Computed values

1. bare W(110), reaction Hf(NMe2)4 → Hf(NMe2)3* + NMe2* (Hf(NMe2)4 = tetrakis(dimethylamido)hafnium) at a full inhibitor layer of C6H6 (bound by C6H6 → C6H5* + ½ H2; 2.7 per nm²), 1.48 nm² cell, gas at 10 Pa: transition-state theory on r²SCAN+rVV10 (remark: not checked against measurements; from a constrained structure, not a true saddle; the final products' energy is unknown; the inhibitors move aside, over an unknown barrier; with estimated vibrations) log10 of net reaction events per site per second at 150 °C, disregarding competing reactions -31.6, log10 of net reaction events per site per second at 250 °C, disregarding competing reactions -26.9, log10 of net reaction events per site per second at 350 °C, disregarding competing reactions -23.7
2. amorphous SiO2 with 4.1 OH per nm², reaction [C2H3O2]* + Ru(dmbd)(CO)3 → [C2H3O2]Ru(dmbd)(CO)2* + CO (Ru(dmbd)(CO)3 = tricarbonyl(2,3-dimethylbutadiene)ruthenium) at a full inhibitor layer of acetic acid (bound by AcOH + OH* → C2H3O2* + H2O; 3.4 per nm²), less one molecule per cell,, 1.45 nm² cell, gas at 10 Pa: transition-state theory on optB88-vdW//r²SCAN+rVV10 (remark: not checked against measurements; an unconfirmed saddle; one patch of a glass that a learned potential made; the slab has a lower form; with estimated vibrations) log10 of net reaction events per site per second at 150 °C, disregarding competing reactions -10.7, log10 of net reaction events per site per second at 250 °C, disregarding competing reactions -8.7, log10 of net reaction events per site per second at 350 °C, disregarding competing reactions -7.4
3. clean (100) surface of TiN, reaction triazole → C2H3N3* (with its ring open; triazole = 1,2,4-triazole), 1.16 nm² supercell, gas pressure 10 Pa: transition-state theory on rev-vdW-DF2//r²SCAN+rVV10 (remark: this method missed its lab check on sticking probabilities; with estimated vibrations) log10 of net reaction events per site per second at 150 °C, disregarding competing reactions -2.5, log10 of net reaction events per site per second at 250 °C, disregarding competing reactions -2.0, log10 of net reaction events per site per second at 350 °C, disregarding competing reactions -1.6, log10 of net reaction events per site per second at 450 °C, disregarding competing reactions -1.8
4. clean (0001) facet of Ru, reaction HfCp(OMe)3 → C8H13HfO3* + H* (by C-H scission; HfCp(OMe)3 = (cyclopentadienyl)trimethoxohafnium) at a full inhibitor layer of bis(dimethylamino)dimethylsilane (bound by SiMe2(NMe2)2 → SiC6H17N2* + ½ H2; 1.9 per nm²), 1.57 nm² supercell, gas pressure 10 Pa: transition-state theory on optB88-vdW//r²SCAN+rVV10 (remark: not checked against measurements; an unconfirmed saddle; assumes that the H is carried off; with estimated vibrations) log10 of net reaction events per site per second at 150 °C, disregarding competing reactions -7.9, log10 of net reaction events per site per second at 250 °C, disregarding competing reactions -7.6, log10 of net reaction events per site per second at 350 °C, disregarding competing reactions -7.3
5. a-Si₃N₄ with an areal density of 4.3 per nm² for NH₂ and 4.3 per nm² for NH, reaction [C4H10N]H* + Ru(EtCp)2 → [C4H10N]Ru(EtCp)* + EtCpH (Ru(EtCp)2 = bis(ethylcyclopentadienyl)ruthenium) at a full inhibitor layer of butylamine (bound by BuNH2 → C4H11N*; 1.7 per nm²), less one molecule per cell,, 1.16 nm² supercell, gas pressure 10 Pa: transition-state theory on ωB97M-V//r²SCAN+rVV10 (remark: not checked against measurements; from a constrained structure, not a true saddle; its edge-sharing tetrahedra may be unusually reactive; one patch of a glass that a learned potential made; the final products' energy is unknown; the slab has a lower form; with estimated vibrations) log10 of net reaction events per site per second at 150 °C, disregarding competing reactions -48.7, log10 of net reaction events per site per second at 250 °C, disregarding competing reactions -39.7, log10 of net reaction events per site per second at 350 °C, disregarding competing reactions -33.5
6. amorphous HfO2 with 6.7 OH per nm², reaction Hf(NMe2)4 → HfC8H24N4(H)* (in which the surface's O-H bond parts, with what it took from the surface in brackets; Hf(NMe2)4 = tetrakis(dimethylamido)hafnium) at a full inhibitor layer of trimethoxy(propyl)silane (bound by Si(nPr)(OMe)3 + H* → SiC5H13O2* + CH4O; 2.5 per nm²), 1.19 nm² cell, gas at 10 Pa: transition-state theory on optB88-vdW//r²SCAN+rVV10 (remark: not checked against measurements; an unconfirmed saddle; one patch of a glass that a learned potential made; the product can fall back, so it assumes a further step that takes 1 s; with estimated vibrations) log10 of net reaction events per site per second at 150 °C, disregarding competing reactions -19.6, log10 of net reaction events per site per second at 250 °C, disregarding competing reactions -19.8, log10 of net reaction events per site per second at 350 °C, disregarding competing reactions -20.0
7. a-Al₂O₃ with an OH site density of 7.2 sites/nm², reaction O-H* + MoO2Cl2 → O-MoO2Cl* + HCl at a full inhibitor layer of aniline (bound by aniline + OH* → C6H6N* + H2O; 4.5 per nm²), less one molecule per cell,, 1.11 nm² supercell, gas pressure 10 Pa: transition-state theory on optB88-vdW//r²SCAN+rVV10 (remark: not checked against measurements; a structure isn't fully relaxed; from a constrained structure, not a true saddle; one patch of a glass that a learned potential made; the slab has a lower form; with estimated vibrations) log10 of net reaction events per site per second at 250 °C, disregarding competing reactions -0.2, log10 of net reaction events per site per second at 400 °C, disregarding competing reactions -0.5, log10 of net reaction events per site per second at 550 °C, disregarding competing reactions -0.6
8. bare Mo(110), reaction Ru(EtCp)2 → C14H17Ru* + H* (by C-H scission; Ru(EtCp)2 = bis(ethylcyclopentadienyl)ruthenium) at a full inhibitor layer of (dimethylamino)trimethylsilane (bound by SiMe3(NMe2) → SiC5H14N* + ½ H2; 2.0 per nm²), 1.54 nm² cell, gas at 10 Pa: transition-state theory on rev-vdW-DF2//r²SCAN+rVV10 (remark: not checked against measurements; assumes that the H is carried off; the inhibitors move aside, over an unknown barrier; with estimated vibrations) log10 of net reaction events per site per second at 150 °C, disregarding competing reactions -8.0, log10 of net reaction events per site per second at 250 °C, disregarding competing reactions -6.8, log10 of net reaction events per site per second at 350 °C, disregarding competing reactions -5.9